NiCo2CuAl4 (R-3m) by LAK (remark: doubtful: it includes the strain energy of another functional's geometry) -> formation energy from the elements -0.4 eV/atom
Ag3TaS3Te (R3m) by MACE-MPA-0 (machine-learned potential) -> min. optical phonon freq. at Γ (imag. as negative) 30.11 cm-1